[r²SCAN+U and HSE06] Ba₃MgMo₂O₉ (space group C2): elastic stiffness C44 = 76.0 GPa, elastic stiffness C55 = 73.1 GPa, elastic stiffness C66 = 79.9 GPa, elastic stiffness C15 = 12.0 GPa, elastic stiffness C25 = -7.3 GPa, elastic stiffness C35 = 5.1 GPa
[r2SCAN] BeZnSn2As4 (space group I-4): elastic stiffness C16 = 0.2 GPa
[r2SCAN] MgSe₈Zn₇ (space group F4̄3m): elastic stiffness C11 = 85.8 GPa, elastic stiffness C12 = 51.7 GPa, elastic stiffness C44 = 38.2 GPa
[r²SCAN+rVV10 and r²SCAN] Sr3GeSe4 (space group Pmn21): elastic stiffness C11 = 102 GPa, elastic stiffness C12 = 11.7 GPa, elastic stiffness C13 = 11.7 GPa, elastic stiffness C22 = 101 GPa, elastic stiffness C23 = 13.5 GPa, elastic stiffness C33 = 101 GPa
[r2SCAN] Tl₃PO₄ (thallium(I) phosphate) (space group P6₃): elastic stiffness C11 = 21.0 GPa, elastic stiffness C12 = 3.9 GPa, elastic stiffness C13 = 12.4 GPa, elastic stiffness C33 = 38.9 GPa, elastic stiffness C44 = 16.4 GPa
[r²SCAN+rVV10 and r²SCAN] BaAgAuGeSe4 (space group C2): elastic stiffness C11 = 75.2 GPa, elastic stiffness C12 = 26.1 GPa, elastic stiffness C13 = 32.3 GPa, elastic stiffness C22 = 45.1 GPa, elastic stiffness C23 = 25.2 GPa, elastic stiffness C33 = 66.5 GPa
[r2SCAN] CaO₁₀P₂Ti₂ (space group Fdd2): elastic stiffness C11 = 167 GPa, elastic stiffness C12 = 65.0 GPa, elastic stiffness C13 = 96.7 GPa, elastic stiffness C22 = 200 GPa, elastic stiffness C23 = 86.9 GPa, elastic stiffness C33 = 253 GPa
[r²SCAN+rVV10 and r²SCAN] MoS₃SeW (space group P6̄m2): elastic stiffness C11 = 232 GPa, elastic stiffness C12 = 55.8 GPa, elastic stiffness C13 = 10.4 GPa, elastic stiffness C33 = 48.6 GPa, elastic stiffness C44 = 15.7 GPa
[r²SCAN+rVV10 and r²SCAN] Mg2TeS (space group P3m1): elastic stiffness C11 = 70.1 GPa, elastic stiffness C12 = 37.4 GPa, elastic stiffness C13 = 32.3 GPa, elastic stiffness C33 = 73.3 GPa, elastic stiffness C44 = 13.5 GPa, elastic stiffness C14 = -1.8 GPa
[r²SCAN+rVV10 and r²SCAN] In₂S₂Se₂Zn (space group C2): elastic stiffness C46 = 0.1 GPa
[r²SCAN+rVV10 and r²SCAN] AlSbSr₂Te₅ (space group Cmc2₁): elastic stiffness C11 = 75.2 GPa, elastic stiffness C12 = 19.6 GPa, elastic stiffness C13 = 28.8 GPa, elastic stiffness C22 = 50.0 GPa, elastic stiffness C23 = 30.4 GPa, elastic stiffness C33 = 47.5 GPa
[r2SCAN] O₄SnTi (space group I4₁md): elastic stiffness C11 = 443 GPa, elastic stiffness C12 = 14.0 GPa, elastic stiffness C13 = 161 GPa, elastic stiffness C33 = 451 GPa, elastic stiffness C44 = 108 GPa, elastic stiffness C66 = 40.9 GPa
[r²SCAN+rVV10 and r²SCAN] Bi₂CaSrZn (space group Cmc2₁): elastic stiffness C44 = 15.2 GPa, elastic stiffness C55 = 28.3 GPa, elastic stiffness C66 = 38.6 GPa
[r2SCAN] N₅Si₃Y (space group P2₁2₁2₁): elastic stiffness C11 = 346 GPa, elastic stiffness C12 = 103 GPa, elastic stiffness C13 = 93.2 GPa, elastic stiffness C22 = 348 GPa, elastic stiffness C23 = 107 GPa, elastic stiffness C33 = 248 GPa
[r²SCAN+rVV10 and r²SCAN] In2Se3 (space group I41md): elastic stiffness C11 = 44.9 GPa, elastic stiffness C12 = 9.7 GPa, elastic stiffness C13 = 8.2 GPa, elastic stiffness C33 = 31.2 GPa, elastic stiffness C44 = 12.1 GPa, elastic stiffness C66 = 2.9 GPa
[r²SCAN+U and PBEsol+U] cubic GeS₈V₄: elastic stiffness C11 = 104 GPa, elastic stiffness C12 = 43.7 GPa, elastic stiffness C13 = 33.4 GPa, elastic stiffness C22 = 106 GPa, elastic stiffness C23 = 35.9 GPa, elastic stiffness C33 = 109 GPa
[r2SCAN] In₂MgO₆Ti (space group R3): elastic stiffness C11 = 305 GPa, elastic stiffness C12 = 143 GPa, elastic stiffness C13 = 95.3 GPa, elastic stiffness C33 = 230 GPa, elastic stiffness C44 = 70.6 GPa, elastic stiffness C14 = 14.5 GPa
[r2SCAN] BiO₂ (bismuth dioxide) (space group Pmc2₁): elastic stiffness C44 = 7.8 GPa, elastic stiffness C55 = 25.1 GPa, elastic stiffness C66 = 19.6 GPa
[r²SCAN+rVV10 and r²SCAN] Al₅Sb₃Se₃ (space group Pmm2): elastic stiffness C44 = 20.6 GPa, elastic stiffness C55 = 30.3 GPa, elastic stiffness C66 = 10.9 GPa
[r2SCAN] Mo₂O₇Zn (space group P2₁): elastic stiffness C11 = 29.7 GPa, elastic stiffness C12 = -5.3 GPa, elastic stiffness C13 = 0.1 GPa, elastic stiffness C22 = 10.9 GPa, elastic stiffness C23 = 3.7 GPa, elastic stiffness C33 = 38.5 GPa
[r2SCAN] hexagonal GaO₃Y (space group P6₃cm): elastic stiffness C11 = 239 GPa, elastic stiffness C12 = 112 GPa, elastic stiffness C13 = 145 GPa, elastic stiffness C33 = 318 GPa, elastic stiffness C44 = 110 GPa
[r²SCAN and HSE06] Gd3ScO6 (space group Cmc21): elastic stiffness C44 = 49.0 GPa, elastic stiffness C55 = 54.4 GPa, elastic stiffness C66 = 39.5 GPa
[r2SCAN] Bi₆O₁₆P₂Ti (space group C2): elastic stiffness C11 = 94.7 GPa, elastic stiffness C12 = 26.0 GPa, elastic stiffness C13 = 38.5 GPa, elastic stiffness C22 = 153 GPa, elastic stiffness C23 = 26.7 GPa, elastic stiffness C33 = 133 GPa
[r2SCAN] AlNO₂Zn₂ (space group Cmc2₁): elastic stiffness C11 = 265 GPa, elastic stiffness C12 = 124 GPa, elastic stiffness C13 = 101 GPa, elastic stiffness C22 = 268 GPa, elastic stiffness C23 = 102 GPa, elastic stiffness C33 = 290 GPa
[r2SCAN] Bi₇F₁₁O₅ (space group C2): elastic stiffness C44 = 24.8 GPa, elastic stiffness C55 = 37.1 GPa, elastic stiffness C66 = 24.1 GPa, elastic stiffness C15 = 6.9 GPa, elastic stiffness C25 = -0.8 GPa, elastic stiffness C35 = 0.4 GPa
[r2SCAN] half-Heusler AuScSn: elastic stiffness C11 = 152 GPa, elastic stiffness C12 = 75.8 GPa, elastic stiffness C44 = 62.5 GPa
[r2SCAN] CaO₂SSn (space group P4mm): elastic stiffness C11 = 182 GPa, elastic stiffness C12 = 85.6 GPa, elastic stiffness C13 = 52.7 GPa, elastic stiffness C33 = 140 GPa, elastic stiffness C44 = 32.9 GPa, elastic stiffness C66 = 79.3 GPa
[r2SCAN] O₁₅S₂Sb₆ (space group Ccc2): elastic stiffness C44 = 29.0 GPa, elastic stiffness C55 = 22.7 GPa, elastic stiffness C66 = 33.8 GPa
[r2SCAN] CaO₆Sn₂Sr (space group Pmn2₁): elastic stiffness C44 = 86.5 GPa, elastic stiffness C55 = 83.1 GPa, elastic stiffness C66 = 95.9 GPa
[r²SCAN+U and HSE06] VOF (vanadium(III) oxyfluoride) (space group P2₁): elastic stiffness C46 = -2.9 GPa
[r2SCAN] BaGaAlO4 (space group C2): elastic stiffness C44 = 50.2 GPa, elastic stiffness C55 = 47.8 GPa, elastic stiffness C66 = 31.7 GPa, elastic stiffness C15 = 15.4 GPa, elastic stiffness C25 = -2.9 GPa, elastic stiffness C35 = 6.1 GPa
[r2SCAN] Hf₂O₁₂P₂S (space group Cc): elastic stiffness C46 = -14.4 GPa